Computed values

compound; symmetry; system; theory; remark; result
osmium; P63/mmc; chromium diffusing by the vacancy mechanism, replacing osmium, with an osmium-site vacancy as its partner; r²SCAN; not checked against measurements; "migration barrier (within the (001) plane) 3.01 eV; upper bound on the migration barrier (in all three dimensions) 3.04 eV; top of the highest hop in which the guest moves (above the lowest guest-vacancy pair) 1.70 eV; solute-vacancy binding energy (positive if they attract) -0.03 eV"
cubic dysprosium(III) oxide; -; iron on the dysprosium site, Wyckoff 8a site, 6-fold coordinated by O, mean neighbour distance 2.28 Å; r2SCAN with HSE06 band edges; "a charge may not be stable; this method missed its lab check"; lowest stable charge -2 e
amorphous In-Ga-Zn oxide (In:Ga:Zn = 3:1:1); -; "O atom (bonded to 2 In and 1 Ga; 3.96 Å from the defect) at an O vacancy with one H 2.1 Å away (charge -1; as H on metal; the missing O was bonded to 1 In and 3 Zn; the metals nearest to the vacant site are Zn at 1.6 Å, Zn at 1.9 Å, In at 2.0 Å, Zn at 2.7 Å and Zn at 3.3 Å)"; r²SCAN; "not checked against measurements; a learned potential made the glass; it may ionize in a larger cell; metals trap two of the electrons, and in HSE06 such forms are almost never as stable as charge +1; without the cell's charged background, about 0.2 eV higher per unit of positive charge; with the core hole its sign may differ"; "initial-state O 1s binding-energy shift (relative to its element's mean in the defect-free film) -0.11 eV; initial-state O 1s binding-energy shift (relative to the same atom without the defect) -0.05 eV"
bare Ag(111) surface; -; ordered monolayer of the carboxylic acid C7H6O2 (R-COOH → RCOO* + ½ H2, R = phenyl), coverage 3.47 molecules nm⁻², 1 per surface cell; optB88-vdW on rev-vdW-DF2 geometries; "this kind of calculation missed its lab check; such changes were mostly too negative; noisy by about 0.05 eV"; change in work function on coating -0.58 eV
amorphous Ga-Zn oxide (Ga:Zn = 5:1); -; "Ga atom (bonded to 4 O; 3.43 Å from the defect) at interstitial H (charge +1; as a hydroxyl; nearest metals Ga at 2.3 Å, Zn at 2.4 Å, Zn at 2.8 Å, Ga at 3.0 Å and Ga at 3.3 Å)"; LAK on r2SCAN geometries; "such values missed their lab check; a learned potential made the glass"; quadrupole coupling C_Q of ⁷¹Ga 24.0 MHz
corundum (aluminium oxide); -; rhenium on the aluminum site, spin state with total moment 3 μB for defect charge +1 and 2 μB for defect charge 0; DD-r2SCAN; -; "mass-weighted displacement ΔQ between the charge states (+1/0) 0.99 amu^½ Å; largest displacement of an atom between the charge states (+1/0) 0.08 Å"
second intermediate (IM2) in Si-N bond cleavage by HF(aq) in silicon nitride modeled as the cluster Si(NH2)2(OH)-NHSiH3; -; "1 further explicit water, etchant at 1 mol/L, associative path; at this point: adduct"; ωB97M-V/SMD//B3LYP-D4; -; "Si-N Wiberg bond order (bond to the leaving group) 0.38; intrinsic atomic orbital charge on the central Si 1.79 e; intrinsic atomic orbital charge on the leaving N -0.94 e; Si-F Wiberg bond order (new bond) 0.54"
N/RhAl(110) (Al–Rh-terminated surface); -; lowest-energy site at a coverage of 1.3 N/nm²; RPBE on rescaled rev-vdW-DF2 geometries; the same calculation in rev-vdW-DF2 missed its lab check on pure metals; adsorption energy (N taken from gaseous NH3 minus 3/2 H2, negative if exothermic) 1.46 eV
hafnium; P63/mmc; nickel substitutional; optB86b-vdW on r2SCAN geometries; not checked against measurements; solution energy (against bulk Ni) 0.44 eV
α-cristobalite SiO2(101) with 4.9 single silanols per nm²; -; band of the torsion of OH bonded to Hf (one mode per cell) at the reacting site before the step Hf-O-H* + SiH(NMe2)3 → Hf-O-SiH(NMe2)2* + HNMe2 (earlier: HfCl4 binds at O-H and loses Cl as HCl, then H2O replaces the grafted group's Cl with OH, releasing HCl (three times)), 1.6 nm² cell; rev-vdW-DF2; "such values missed their lab check in r2SCAN+rVV10; less sure, as it couples to atoms that were held"; harmonic wavenumber 419 cm-1
unsupported 6-cation-layer Hf0.5Zr0.5O2 (001) slab cleaved from the monoclinic P21/c phase; -; Hf and Zr in alternate planes, 2×1 cell, bare, doped with 1 N for O and 1 F for O per 53 Å² cell, dopants in the second cation layer at the face with the lower vacuum level before doping; r2SCAN+rVV10; not checked against measurements; "mean change on doping in the bond vectors of cation layer 1 (counted from the face with the higher vacuum level before doping) 0.00 Å; mean change on doping in the bond vectors of cation layer 2 (counted from the face with the higher vacuum level before doping) 0.00 Å; mean change on doping in the bond vectors of cation layer 3 (counted from the face with the higher vacuum level before doping) 0.01 Å; mean change on doping in the bond vectors of cation layer 4 (counted from the face with the higher vacuum level before doping) 0.04 Å; mean change on doping in the bond vectors of cation layer 5 (counted from the face with the higher vacuum level before doping) 0.13 Å; mean change on doping in the bond vectors of cation layer 6 (counted from the face with the higher vacuum level before doping) 0.08 Å"
gas-phase protolysis MoHCp(CO)3 + N2H4 → MoH(NH2NH)(CO)3 + CpH; -; -; ωB97M-V//ωB97X-D3(BJ); "this method missed its lab check on activation energies; the saddle lies below the separated products"; activation enthalpy at 298 K (from separated reactants, singlet path) 142.1 kJ/mol
beta-gallia; -; zinc on the gallium site neighboring aluminum on the gallium site, charge -1, on the Ga site with 6 O at 1.94 to 2.07 Å, atom: O with 1 Ga at 1.81 Å, 1 Al at 1.84 Å and 1 Zn at 2.03 Å, 1.8 Å from the defect; r²SCAN; -; "Bader charge of O (ground state) -1.41 e; change in the Bader charge of O (from the perfect crystal) -0.11 e"
chlorine-passivated Si0.5Ge0.5(100)-2×1 surface (one Cl on each dimer atom); -; "Si atom (in SiH3; bonded to 3 H, and to Cl of the surface) of reacted Si2H6 (split into ClH3Si (with Cl from the slab, with no bond to the surface) and SiH3 (on Ge)), surface coverage 0.82 nm⁻²"; r2SCAN on r2SCAN+rVV10 geometries; "one random arrangement of the alloy; other products may be lower"; "Bader charge of Si (ground state) 2.67 e; Bader charge of Si (with the core hole, counting its charge) 1.89 e; adsorbate's gain of Bader electrons with the core hole (which overstates the charge transfer) 0.58"
hexagonal La2O3; P-3m1; C on O's site, net spin 1 μB at charge -1 and 0 μB at charge -2; DD-r2SCAN; such values missed their lab check; emission width at 0 K (electron capture at charge -1) 0.42 eV
Si-terminated HfSi(210) (axes b < c < a) step SiN(CH3)2* + H* → HN(CH3)2* + Si*; -; -; RPBE//rev-vdW-DF2; -; activation barrier from the separately adsorbed reactants 1.49 eV